Computed values

Pu2ClF6 (Immm) by r2SCAN -> magnetization M 1.00 μB/atom
KTlWS4 (P2_1/m, monoclinic) by r2SCAN+rVV10 -> formation enthalpy -0.85 eV atom⁻¹
NaUO3Cl (P2_1/m, monoclinic) by r2SCAN+rVV10 -> conduction-band mass along the layers 6.6 m₀, electron density-of-states effective mass 25 m₀, effective density of states in the conduction band at 300 K 3.1e+21 cm⁻³, splitting between the lowest and second-lowest conduction bands 0.00 eV, hole eff. mass 5.0 m₀, in-plane hole mass 3.3 m₀
ordered K0.25Na0.75PaO3 (Im-3, cubic) by r2SCAN -> Pa–O nearest-neighbor distance 2.18 Å, Na–O nearest-neighbor distance 2.41 Å, K–O nearest-neighbor distance 2.98 Å
K2Cu4Am4S9 (C2/m) by r2SCAN -> N(EF) with SOC 0.69 per eV per atom
La2H2ICl3 (P3m1, trigonal) by r2SCAN+rVV10 -> CBM effective mass 4.80 m₀
Hf3Ga5 (Cmcm, orthorhombic) by r2SCAN -> partial DOS of Hf 5d states at EF per eV and Hf atom 0.59, partial DOS of Ga 4s states at EF per eV and Ga atom 0.018, partial DOS of Ga 4p states at EF per eV and Ga atom 0.14
ordered Rb0.5Na1.5AgSb (Pm, monoclinic) by r2SCAN+rVV10 -> hole mass along the b-axis 0.28 m₀, hole effective mass at 12° from the c* axis 1.5 m₀, mh* (12° from a) 2.5 m₀
AuAs3Te4 (I4/mmm, tetragonal) by r2SCAN+rVV10 -> reflectivity (450 nm) 88 %, reflectivity (550 nm) 88 %, reflectivity (633 nm) 88 %, reflectivity (650 nm) 87 %
CaZn4Ge3 (P4/mmm, tetragonal) by r2SCAN -> volume-normalised absorption cross-section of a small spherical particle in water over 400–700 nm 8.8 μm²/μm³, volume-normalised absorption cross-section of a small spherical particle in water over 700–1350 nm 3.6 μm²/μm³
BaYAuS3 (Cmcm, orthorhombic) by r2SCAN -> energy offset between the first and second valence bands 0.04 eV
Pd2PtCu3 (Cmmm) by r2SCAN -> cell volume per atom 13.3 Å³ per atom